DFT results

At the r²SCAN level, Ag$_{3}$P$_{2}$O$_{8}$ (P2$_{1}$/c) shows a number of electrons in occupied 4d states per Ag atom of 9.4, a band center ε_4d − E$_{VBM}$ of occupied Ag states of -2.79 eV, a number of electrons in occupied 3p states per P atom of 1.0, a band center ε_3p − E$_{VBM}$ of occupied P states of -5.66 eV, a number of electrons in occupied 2p states per O atom of 5.0 and a band center ε_2p − E$_{VBM}$ of occupied O states of -3.69 eV.